## β-molybdenum disilicide (P6_222, #180), F in an interstitial position
DFT-r2SCAN results
nearest-neighbor F-Si distance (charge state -1): 1.70 angstrom

## 4H-silicon carbide (P6_3mc, #186), F replacing C, at the 2b Wyckoff position with 4 Si nearest neighbours, average distance 1.88 Å
DFT-r2SCAN results
nearest-neighbor F-Si distance (charge state -1): 1.66 angstrom
F dopant offset from the lattice site at q = -1: 0.89 angstrom